Task: estimate the r²SCAN+rVV10 result for a (201)-oriented surface of orthorhombic NaRhBi intermetallic (Pnma, no. 62).
Answer: specific surface energy 0.76 J m⁻²

Task: estimate the DFT (r2SCAN) result for Mg4Zr3 (R-3m).
Answer: ρ 3.82 g/cm³, decomposition energy (negative if stable) 47 meV/atom, cohesion energy 3.39 eV per atom and density of states at the Fermi level 0.74 per eV per atom

Q: What does DFT (r2SCAN) give for hexagonal hafnium zirconium nitride HfZr3N4 (P-6m2, no. 187)?
A: The G is 175 GPa and the Young's modulus of elasticity is 429 GPa.

Task: estimate the DFT (r2SCAN) result for tetragonal vanadium boride V3B2 (P4/mbm, no. 127).
Answer: G 215 GPa and Young's modulus of elasticity 509 GPa

Task: estimate the hybrid DFT (HSE06) result for monoclinic BiScO3.
Answer: total (electronic + ionic) dielectric constant 30.1

As measured, VN (B1, Fm-3m) has a bulk modulus of 268 GPa (film on MgO substrate).
Task: estimate the DFT (PBEsol) result for cubic vanadium nitride VN (Fm-3m, no. 225).
Answer: B0 346 GPa

Q: What does DFT (r2SCAN) give for cubic magnesium nitride Mg3N2 (Pn-3m, no. 224)?
A: The mean atomic volume is 12.5 A^3/atom.

Task: estimate the DFT (r2SCAN) result for cubic molybdenum zinc nitride Mo3Zn2N (P4132, no. 213).
Answer: TDDFT absorption depth at 30.4 nm 9.1 nm, TDDFT absorption depth at 58.4 nm 7.9 nm, TDDFT reflectance at 30.4 nm 1.7 % and TDDFT reflectance at 58.4 nm 15.0 %

Task: estimate the hybrid DFT (HSE06) result for cubic gadolinium gallium oxide Gd3GaO (Pm-3m, no. 221).
Answer: computed band gap 0.00 eV

Task: estimate the the Boltzmann equation for a metal (on r²SCAN's electron-phonon coupling, with PBEsol's spin-orbit correction) result for tetragonal SrMg2Au4 intermetallic (I4/mmm, no. 139).
Answer: electron λ_mfp (300 K, r2SCAN, any SOC correction applied) 16.9 nm, r2SCAN electron-phonon resistivity at room temperature, SOC-corrected where applicable 13.03 μΩ cm, r2SCAN square-wire resistivity ρ (w = 8 nm, T = 300 K, any SOC correction included) 33.3 μΩ cm, Drude transport lifetime τtr at room temperature 16.9 fs, resistivity anisotropy ρ_max/ρ_min (r2SCAN, with any spin-orbit correction) 1.50 and r2SCAN electron-phonon resistivity at room temperature in the lowest-resistivity direction, including any SOC correction 11.58 μΩ cm

Q: What does r²SCAN+U give for La3CuO6 (P2/m)?
A: The computed minimum vertical gap between the valence and conduction bands is 1.40 eV.

Q: What does DFT (r2SCAN) give for a hexagonal hafnium ruthenium phosphide HfRu6P4(10-11) slab (P-6m2, no. 187)?
A: The specific surface energy is 2.17 J m⁻².

Task: estimate the DFT (r2SCAN) result for orthorhombic WMo2 intermetallic (Fmmm, no. 69).
Answer: ρ 13.21 g/cm³, decomposition energy (negative if stable) 6 meV/atom, cohesion energy 6.41 eV per atom and density of states at the Fermi level 0.48 per eV per atom

Q: What does DFT (r2SCAN) give for half-Heusler MnAuSn?
A: The B0 is 91 GPa.

Task: estimate the Boltzmann equation in r²SCAN, with Ge's mass set to 118.7 result for orthorhombic Ge2 Mg1 O5 (Cmcm, no. 63) (temperature: 300, grain: 20, mass of: Ge, mass: 118.7).
Answer: κl,avg (300 K, BTE, r2SCAN, mass of one element modified) 5.82 W/m-K, lattice thermal conductivity along the most conductive direction at room temperature (BTE, r2SCAN, atomic mass of one element changed) 6.08 W/m-K, minimum over directions of the lattice thermal conductivity κl at room temperature from r2SCAN Boltzmann transport with mass substitution on one element 5.44 W/m-K, lattice thermal conductivity anisotropy κ_max/κ_min at room temperature with one element's mass changed (BTE, r2SCAN) 1.12, κ_lat (avg., isotopically pure, 300 K, r2SCAN-BTE, mass of one element modified) 5.88 W/m-K and mean fractional linewidth ⟨Γ/ω⟩ at room temperature from the phonon BTE (r2SCAN, one element assigned a different mass) 3.74 %

Q: What does r²SCAN+rVV10 give for a monoclinic As1 Ga3 Se2 Te1(201) slab (Cm, no. 8)?
A: The specific surface energy is 0.61 J m⁻².

Task: estimate the DFT (r2SCAN) result for tetragonal lanthanum iron rhodium silicide LaFeRhSi2 (I-4m2, no. 119).
Answer: G 68 GPa and Young's modulus of elasticity 170 GPa

Q: What does DFT (r2SCAN) give for triclinic Ca4RhIn intermetallic (P-1, no. 2)?
A: The magnetic moment per atom is 0.00 μB per atom.

Q: What does DFT (r2SCAN) give for orthorhombic barium cadmium oxide BaCd2O3 (Imm2, no. 44)?
A: The G is 35 GPa and the Young's modulus of elasticity is 94 GPa.

Q: What does Boltzmann equation in r²SCAN+rVV10 give for orthorhombic Cd1 Mg2 Se2 Te1 (Cmc21, no. 36)?
A: The relative coherence contribution to the lattice thermal conductivity at room temperature (BTE, r2SCAN) is 2.10 %, the κL anisotropy (max/min) at room temperature from the r²SCAN phonon BTE is 1.29, the vdW-corrected r2SCAN phonon thermal conductivity κph in the direction of poorest heat conduction at room temperature is 3.89 W/m-K, the mean relative spectral width of the phonon modes at room temperature from Boltzmann transport theory at the r²SCAN level is 1.21 % and the average lattice thermal conductivity at room temperature from the Boltzmann transport equation with r2SCAN is 4.40 W/m-K.

Q: What does hybrid DFT (HSE06) give for monoclinic zirconium molybdenum oxide ZrMo2O8 (C2/m, no. 12)?
A: The computed minimum vertical gap between the valence and conduction bands is 4.39 eV.

Q: What does DFT (r2SCAN) give for hexagonal F1 O12 P3 Sr5 (P63/m, no. 176)?
A: The computed band gap is 6.06 eV.

Q: What does DFT (r2SCAN) give for a cubic yttrium mercury oxide Y2HgO4(100) slab (Fd-3m, no. 227)?
A: The specific surface energy is 0.84 J m⁻².

Q: What does DFT (r2SCAN) give for η-carbide W3Fe3C?
A: The mean atomic volume is 12.5 A^3/atom.

Task: estimate the DFT (r2SCAN) result for the (101) surface of GdV2O4 (Pnma).
Answer: electron work function 2.92 eV

Q: What does Boltzmann equation in the hybrid HSE06 give for CaTeO3 (P21) (temperature: 300)?
A: The mean phonon thermal conductivity at room temperature from Boltzmann transport with the HSE06 hybrid functional is 0.945 W/m-K, the smallest principal value of the HSE06 BTE lattice thermal conductivity tensor at room temperature is 0.61 W/m-K, the anisotropy factor κ_lat(max)/κ_lat(min) at room temperature from the BTE with the HSE06 hybrid functional is 1.87, the mean ratio of phonon linewidth to phonon frequency at room temperature from the Boltzmann equation with HSE06 force constants is 7.33 % and the wave-like tunneling fraction of κL at room temperature from the Boltzmann transport equation with HSE06 is 43.02 %.

Task: estimate the r²SCAN+rVV10 result for cubic Ca4 P4 Si1 (P-43n, no. 218).
Answer: magnetic moment per atom 0.00 μB per atom

Q: What does hybrid DFT (HSE06) give for orthorhombic As1 Cu1 Ge1 Te1 (Pca21, no. 29)?
A: The computed minimum vertical gap between the valence and conduction bands is 0.39 eV, the ρ is 5.75 g/cm³ and the decomposition energy (negative if stable) is 12 meV/atom.

Task: estimate the DFT (r2SCAN) result for Sc5N4 (R-3m).
Answer: B0 154 GPa

Task: estimate the r²SCAN+U result for monoclinic Ca1 La1 Mn1 O6 W1 (Pc, no. 7).
Answer: magnetic moment per atom 0.00 μB per atom

Task: estimate the r²SCAN with spin-orbit coupling result for trigonal S2 Sb3 Te1 (P-3m1, no. 164).
Answer: E_inv (r2SCAN, negative for inverted bands) -0.40 eV

Q: What does r²SCAN+rVV10 give for tetragonal yttrium tin selenide Y2SnSe (I41/amd, no. 141)?
A: The B0 is 68 GPa.